At the LDA level, Zn2SSe [P3m1] (+0.8% biaxial strain in the (0001) plane) shows a CBM effective mass of 0.13 mₑ.
According to PBEsol, In2GeSiO7 [Cm] (-0.75% strain applied along the [100] axis) has a unit-cell edge length a of 6.551 Å, a b lattice parameter of 8.794 Å, a lattice constant c of 4.856 Å, a ρ_calc of 5.365 g cm⁻³, an avg. NN distance rNN of 1.764 Å and a smallest first-neighbour distance of oxygen of 1.610 Å.
At the PBE+U level, ErCrTaO6 [C2] (remark: 4f levels left out) shows a calculated E_CBM − E_VBM over the mesh k-points only (may exceed the true Eg, taken as 0 if below 0.1 eV) of 1.10 eV.
At the PBE level, MgNb2O6 (magnesium niobate) [P4_2/mnm] shows a hole effective mass (harmonic mean over directions) of 2.095 mₑ.